We ran PBE on rhombohedral YZnGaO<sub>4</sub> [R3m] (+0.8% (10-10) biaxial strain) and found that its m<sub>e</sub>* is 0.33 m0.